First-principles data

Formula & System & Method & Remark & Quadrupole coupling C_Q of ¹¹⁵In [MHz] \\
\hline
a-InGaZnO4 at a low density of 4.75 g/cm³ & In atom (bonded to 5 O; to 6 O without the defect; 2.57 Å from the defect) at an O vacancy (charge 0; the missing O was bonded to 2 In, 1 Ga and 1 Zn; nearest metals Zn at 1.8 Å, Ga at 1.9 Å, In at 2.6 Å, In at 2.6 Å and Ga at 3.3 Å) & HSE06 on r²SCAN geometries & such values missed their lab check, which had only other elements; a learned potential made the glass & 264 \\
amorphous InGaZnO_x (In/Ga/Zn molar ratio 3/1/1) & In atom (bonded to 6 O; 3.84 Å from the defect) at interstitial H (charge -1; as H on metal; nearest metals Zn at 1.6 Å, Zn at 1.7 Å, In at 2.6 Å, In at 2.7 Å and In at 3.5 Å) & LAK on r²SCAN geometries & such values missed their lab check, which had only other elements; a learned potential made the glass; usually not the lowest form at this charge; includes a lasting rearrangement of the glass & 170 \\